Compound & System & Method & Remark & Result \\
\hline
one Mo atom on free-standing graphene with a single C vacancy under 4% biaxial tensile strain & where it lands, in a periodic sheet of 71 atoms & r2SCAN+rVV10 & - & work function Φ from the vacuum level on the atom's side 4.06 eV \\
O vacancy at the 180° domain wall on (010) in polar orthorhombic (Pca2₁) Hf0.5Zr0.5O2 & with the tetragonal pattern kept and the polar layers in register, cations ordered in planes that alternate along c, at +1% biaxial strain across the polar axis, charge +2, defect at (0.25, 0.75, 0.25) of the non-polar parent's cell, 3-fold O site, one defect per 53 Å² of wall, wall moving with oxygen staying in its cation tetrahedron & PBEsol on r2SCAN+rVV10 geometries & not checked against measurements & barrier to domain-wall motion in the defect-free reference, same wall area 0.179 eV \\
a single Rh adatom on Rh(111) with W in a quarter of its top layer & - & DFT (PBEsol) & not checked against measurements; the added element's arrangement is assumed & lowest hopping diffusion barrier 0.998 eV \\
bare Ru(0001) slab & reaction MoO2Cl2 → MoOCl2* + O* at a full inhibitor layer of acetic acid (bound by AcOH → C2H3O2* + ½ H2; 7.6 per nm²), less one molecule per cell,, 1.57 nm² cell & rev-vdW-DF2//r2SCAN+rVV10 & not checked against measurements; an unconfirmed saddle & ΔETS (vs. separated reactants) 0.17 eV; inhibitor-induced shift in transition-state energy (inhibited minus uninhibited surface, each at its best site) 2.69 eV \\